DFT results

According to r2SCAN meta-GGA, the (11-20) surface of Nb2GaC MAX phase (P63/mmc) (7.8 Å film) has an electronic density of states near the Fermi level (within about 0.2 eV) of 0.582 states/eV per atom.
According to HSE06 hybrid DFT, Ti₂Pb₃SrO₈ (Amm2) has a calculated energy band gap of 2.38 eV.
At the rev-vdW-DF2 level, Ta₉As₂Te₁₆ (P1) (far configuration) (remark: doubtful: it includes the strain energy of another functional's geometry) shows a defect pairing energy (negative when pairing is favourable) of 0.072 eV.
At the r2SCAN+rVV10 level, germanium replacing oxygen (Ge_O) (site 1 of 2) in orthorhombic lanthanum gallium oxide (1/24 substitution) shows a ΔE_sub of 10.17 eV.
According to GGA-PBEsol, silver replacing indium (Ag_In) in InPd₇ (Fm3̄m) (1/4 substitution) has a ΔE_sub of 1.82 eV.
At the r2SCAN meta-GGA level, zinc replacing gallium (Zn_Ga) (site 2 of 2) in ordered Ga₀.₆₂₅Al₀.₃₇₅As (P4̄m2) (1/20 substitution) shows a unit-cell edge length a of 8.015 angstrom, a lattice parameter c of 5.675 angstrom, an average of the 4 shortest interatomic distances from the doping site of 2.440 angstrom and a relative change in mean atomic volume of -0.080 %.
At the DFT-LDA level, lithium replacing copper (Li_Cu) (site 5 of 6) in Al₃Cu₆Co (P3m1) (16.7% Li-doped) shows an electronic density of states near the Fermi level (within about 0.4 eV) of 0.454 states/eV per atom, a spin polarization around the Fermi energy of -28.43 %, a total spin magnetic moment of the cell of 1.097 Bohr magnetons and a maximum site-projected spin moment of 1.097 Bohr magnetons.
According to HSE06 hybrid DFT, Cd2ZnTe3 (P1) has a calculated max. energy gap near EF of 1.686 eV and a calculated HOMO-LUMO gap of 1.686 eV.
At the LAK level, In₃P₂As (Cc) shows a calculated energy band gap of 1.21 eV.
At the DFT-LDA level, InCuAu (I4mm) (remark: doubtful: it includes the strain energy of another functional's geometry) shows a formation energy from the elements of -0.05 eV atom⁻¹.
At the WC level, a (110) slab of LaMg₈ (film thickness ~14 Å, {100}-oriented with respect to the parent cubic axes, Ca in place of the outermost Mg) shows a workfunction of 1.85 eV.
At the r2SCAN meta-GGA level, the (110) surface of Zr4NS (I41md) (8.4 Å film) shows an electronic density of states near the Fermi level (within about 0.2 eV) of 0.892 states/eV per atom.
According to GLLB-SC, AlGa₃P₂As₂ (Fmm2) has a calculated energy band gap of 2.11 eV.
At the GGA-PBEsol level, the Al₆Cu₂Ru(112̄0) surface (P3̄m1) (thickness t = 8.1 Å) shows an electronic density of states near the Fermi level (within about 0.2 eV) of 0.465 states/eV per atom.
At the r2SCAN meta-GGA level, neutral magnesium on the antimony site (Mg_Sb) (8-fold site) in LaMgSb₂ (P4/nmm) (supercell of 32 atoms) shows an electronic density of states near the Fermi level (within about 0.4 eV) of 0.481 states/eV per atom.
At the HSE06 hybrid DFT level, the (100) surface of Nb3Rh7 (C2/m) (13.7 Å film) shows an electronic density of states near the Fermi level (within about 0.2 eV) of 0.504 states/eV per atom.
At the GGA-PBEsol level, the Hg2CuTi-type CoMn₂Ge(110) surface (thickness t = 6.0 Å) (remark: doubtful) shows an electronic density of states near the Fermi level (within about 0.2 eV) of 1.070 states/eV per atom and a maximum site-projected spin moment of 2.850 Bohr magnetons.
According to DFT-LDA, an isolated sheet of Sn₂Ti₂TaSe₁₀ (C2/m) (1L) has a workfunction of 5.79 eV.
At the SG4 level, the Pb₇S₅Se₂(010) surface (P1̄) (thickness t = 8.5 Å) (remark: doubtful: it includes the strain energy of another functional's geometry) shows a surface formation energy of 0.43 J/m2.
At the DD-r2SCANH level, hydrogen replacing oxygen (H_O) in alpha-tellurium(IV) oxide (1/16 substitution) shows a calculated HOMO-LUMO gap of 1.933 eV, a total spin magnetic moment of the cell of 1 Bohr magnetons and a maximum site-projected spin moment of 0.471 Bohr magnetons.
At the r2SCAN meta-GGA level, titanium replacing hafnium (Ti_Hf) in Co₃MnHf₂ (P6₃/mmc) (1/12 substitution) (remark: not the ground state; doubtful) shows an electronic density of states near the Fermi level (within about 0.4 eV) of 0.899 states/eV per atom, a spin polarization around the Fermi energy of -27.68 %, a total spin magnetic moment of the cell of 30.03 Bohr magnetons and a maximum site-projected spin moment of 2.913 Bohr magnetons.
According to HSE06 hybrid DFT, a neutral Hf-on-V antisite (site 2 of 3) in HfNb2V3N6 (P3m1) (48-atom cell) (remark: doubtful: the average over energy may be far from the value at the Fermi level itself, and can even change the other way) has an electronic density of states near the Fermi level (within about 0.4 eV) of 0.229 states/eV per atom.
At the TM level, Ca2AgSbS4 (P2/m) shows a calculated energy band gap of 1.09 eV.
At the HISS level, a (010) slab of copper indium disulfide (around 8 Å in thickness, indices relative to the ordered structure's axes, outermost S exchanged for Te) shows an ionisation energy of 6.16 eV.